First-principles data

At the HSE06 level, a neutral Rh-site vacancy in HfRh₂Zn (P4/mmm) (simulation box of 32 atoms) shows a density of states N(E) averaged over approximately EF ± 0.4 eV of 0.265 states/eV per atom.

At the SOGGA level, neutral antisite Sn on the Ag sublattice (10-fold site) in Ag₁₂In₆Sn (R3̄) (simulation box of 38 atoms) shows a density of states N(E) averaged over approximately EF ± 0.4 eV of 0.302 states/eV per atom.

At the GGA-PBEsol level, Sr₉YAg₄Zn₂ (Cm) (middle pair) shows a density of states N(E) averaged over approximately EF ± 0.4 eV of 0.883 states/eV per atom.

According to r²SCAN, Y4Ir7Ge6 (Im-3m) has a density of states N(E) averaged over approximately EF ± 0.4 eV of 0.348 states/eV per atom.

According to SG4, Hf substituting for Ti (site 1 of 8) in Ti₂Ta (P2₁/m) (sublattice concentration 1/32) has a density of states N(E) averaged over approximately EF ± 0.4 eV of 1.440 states/eV per atom.

According to GGA-PBEsol, Ta4CrFe3 (P4/mmm) has a density of states N(E) averaged over approximately EF ± 0.4 eV of 0.816 states/eV per atom, a spin polarization near the Fermi level of 41.42 % and a largest local magnetic moment (spin contribution) of 1.049 μB.

According to r²SCAN, neutral antisite Mg on the Ga sublattice (site 1 of 3) in MgGa₅ (C2/m) (simulation box of 36 atoms) has a density of states N(E) averaged over approximately EF ± 0.4 eV of 0.346 states/eV per atom.

According to r2SCAN+SOC, Zr3AlC2 MAX phase (P63/mmc) has a density of states N(E) averaged over approximately EF ± 0.4 eV of 0.268 states/eV per atom.

At the r²SCAN level, AlB2-type VB2 (P6/mmm) shows a density of states N(E) averaged over approximately EF ± 0.4 eV of 0.371 states/eV per atom.

According to r²SCAN, N substituting for S in Mn2GeS4 (I41/amd) (1 in 16) has a density of states N(E) averaged over approximately EF ± 0.4 eV of 0.519 states/eV per atom, a spin polarization near the Fermi level of 12.30 %, a total spin magnetic moment of the cell of 29.18 μB and a largest local magnetic moment (spin contribution) of 3.659 μB.

At the HSEsol level, a neutral Ga-on-Sc antisite (next to 2 Ga, 1 Se and 3 Te) in Sc4GaTe2Se (P2/m) (32-atom cell) shows a density of states N(E) averaged over approximately EF ± 0.4 eV of 0.298 states/eV per atom.

At the AM05 level, Zr₂BiO₂ (I4/mmm) shows a density of states N(E) averaged over approximately EF ± 0.4 eV of 0.339 states/eV per atom.

At the r2SCAN+SOC level, V6IrAl (Pm-3) shows a density of states N(E) averaged over approximately EF ± 0.4 eV of 0.879 states/eV per atom.

At the r2SCAN+rVV10 level, Co₆HfTi₂Si₆ (Fmmm) shows a density of states N(E) averaged over approximately EF ± 0.4 eV of 0.510 states/eV per atom.

At the r²SCAN level, Cl substituting for Se (4-fold site) in W₄AlSe₈ (F4̄3m) (sublattice concentration 1/16) (remark: doubtful: the cells may differ in a second way, such as a distortion that only some of them made, so their differences needn't come from the stated change) shows a density of states N(E) averaged over approximately EF ± 0.4 eV of 0.401 states/eV per atom.

According to GGA-PBEsol, a neutral Ni-site vacancy (5-fold site) in HfNi₂Si₂ (P4/nmm) (simulation box of 40 atoms) has a density of states N(E) averaged over approximately EF ± 0.4 eV of 0.486 states/eV per atom.

According to GGA-PBEsol, PtCo₈ (I4/mmm) has a density of states N(E) averaged over approximately EF ± 0.4 eV of 1.131 states/eV per atom, a spin polarization near the Fermi level of -57.22 % and a largest local magnetic moment (spin contribution) of 1.654 μB.

At the optB88-vdW level, Y₄Ir₄Ga (C2/m) shows a density of states N(E) averaged over approximately EF ± 0.4 eV of 0.588 states/eV per atom.

At the rev-vdW-DF2 level, MoPd8 (I4/mmm) shows a density of states N(E) averaged over approximately EF ± 0.4 eV of 0.975 states/eV per atom.

At the mBEEF level, Ga substituting for As (site 2 of 2) in Sc₈As₃Se₄ (C2/m) (sublattice concentration 1/6) shows a density of states N(E) averaged over approximately EF ± 0.4 eV of 0.452 states/eV per atom.

At the HSE06 level, a neutral Si vacancy in TaNb4Cu4Si4 (I4/m) (26-atom cell) shows a density of states N(E) averaged over approximately EF ± 0.4 eV of 0.319 states/eV per atom.

At the GGA-PBEsol level, a neutral N interstitial in VHf2TaC4 (R-3m) (32-atom cell) shows a density of states N(E) averaged over approximately EF ± 0.4 eV of 0.323 states/eV per atom.

According to r2SCAN-L, W substituting for Cr in MoCr₂ (Fd3̄m) (sublattice concentration 1/16) has a density of states N(E) averaged over approximately EF ± 0.4 eV of 1.291 states/eV per atom.

At the r²SCAN level, a neutral Sc vacancy in Mg2ScZn (F-43m) (32-atom cell) shows a density of states N(E) averaged over approximately EF ± 0.4 eV of 0.435 states/eV per atom.